{"formula": "organosilicate glass (SiCOH) with CH3/Si = 2/3 (Si27C18O45H54 model)", "case": "reaction Si-O + H2 → Si-H + H-O of one molecule with one Si-O bond, at one 1.64 Å bond picked as typical, with the attacked Si bonded to 3 O and 1 C, and the leaving O to 2 Si at an angle of 134° to the bond", "xc": "r2SCAN on r2SCAN+rVV10 geometries", "remark": "not checked against measurements; the glass is a bond-switching model", "relative energy ΔE of the reactant complex (free gas + empty glass = 0) [eV]": -0.01}
{"formula": "non-crystalline SiCN hydrogenated to 39 at.% H (cell formula Si36N22C28H54)", "case": "reaction Si-N + HF → Si-F + H-N of one molecule with one Si-N bond, at one 1.76 Å bond picked for a low transition state, with the attacked Si bonded to 1 H, 1 N and 2 C, and the leaving N to 3 Si at angles of 106° and 117° to the bond", "xc": "r2SCAN on r2SCAN+rVV10 geometries", "remark": "not checked against measurements; the glass is a bond-switching model", "relative energy ΔE of the reactant complex (free gas + empty glass = 0) [eV]": -0.36}